Ba2Sr3O(O2)4 [#12]
functional: DFT (r2SCAN)
total magnetic moment per atom: 0.00 μB per atom

K5As4 [#4]
functional: r2SCAN+rVV10
total magnetic moment per atom: 0.00 μB per atom

LaTaC2 [#62]
functional: DFT (r2SCAN)
total magnetic moment per atom: 0.00 μB per atom

Sc3Os2Si3 [Cmcm]
functional: DFT (r2SCAN)
total magnetic moment per atom: 0.00 μB per atom

LuNi3 [Pm-3m]
functional: DFT (r2SCAN)
total magnetic moment per atom: 0.15 μB per atom

Tl4CdO3 [R-3m]
functional: DFT (r2SCAN)
total magnetic moment per atom: 0.00 μB per atom

Sr7Ag7CuHg(AsO4)8 [#8]
functional: r2SCANh
total magnetic moment per atom: 0.00 μB per atom

BaThS2 [#166]
functional: DFT (r2SCAN)
total magnetic moment per atom: 0.00 μB per atom

FeAlO3 [#12]
functional: r2SCAN+U
total magnetic moment per atom: 0.00 μB per atom
experimental value: FeAlO3 (orthorhombic, Pna21): saturation moment per atom 0.08 μB (powder, approximate, spontaneous magnetization per Fe)

Mn3Bi [#63]
functional: DFT (r2SCAN)
total magnetic moment per atom: 0.00 μB per atom

Cu2ZnHfS4 [I-42m]
functional: hybrid DFT (HSE06)
total magnetic moment per atom: 0.00 μB per atom

YCo2Si3 [#164]
functional: DFT (r2SCAN)
total magnetic moment per atom: 0.00 μB per atom

CsHf11Bi3 [P-3m1]
functional: r2SCAN+rVV10
total magnetic moment per atom: 0.00 μB per atom

Hf6Zn6N [#227]
functional: DFT (r2SCAN)
remark: the magnetic order is undecided
total magnetic moment per atom: 0.10 μB per atom

W4(N2)(N3H)(N3)22 [#1]
functional: HSE06+D3
remark: the magnetic order is undecided
total magnetic moment per atom: 0.03 μB per atom

Ba4LaAsS4 [#87]
functional: r2SCAN+rVV10
total magnetic moment per atom: 0.00 μB per atom